First-principles data

PET-OMat-S (machine-learned potential) run on MnAu5Zn2 in Pbam, neutral Mn vacancy, 32-atom cell, from the pure elements finished: formation energy = 0.34 eV
HSE run on MgIn2P2 in #194 finished: density of states within about 0.2 eV of the Fermi level = 0.023 states/eV per atom